Formula & Symmetry & Functional & Result \\
\hline
CsAgCdBr$_{4}$ & P2$_{1}$/m & r²SCAN+rVV10 & hole mass (along b) 0.54 m_e; hole mass (at 2° from c) 32 m_e \\
K$_{2}$AsOF$_{5}$ & I4mm & r2SCAN meta-GGA & hole mass (in the ab plane) 6.7 m_e; hole mass (along c) 9.5 m_e \\